Computed values

Yb3TlH in #221
functional: DFT-r2SCAN
bulk modulus: 42 GPa

NaTlSe2 in #140
functional: r2SCAN+rVV10
calculated band gap: 1.0 eV

UO3 in Cmcm
functional: r2SCAN+rVV10
formation energy: -3.1 eV per atom
measured: UO3 (phase not stated): formation enthalpy -3.27 eV/atom (298 K)

RePt8Pb in P4/m
functional: DFT-PBE
density: 19.89 g/cm³
energy above competing phases: 88 meV/atom
cohesive energy: 5.50 eV/atom
states at Fermi level: 1.15 per eV per atom

YScAl2O6 in #26
functional: DFT-PBE
volume: 10 Å³ per atom

Mg2VO3 in #164
functional: DFT-HSE06
net magnetic moment: 0.0 μB per atom

CsAuHg in #63
functional: DFT-r2SCAN
density: 7.81 g/cm³
cohesive energy: 1.76 eV/atom

RbAu3Se2 in #164
functional: DFT-r2SCAN
formation energy: -0.5 eV per atom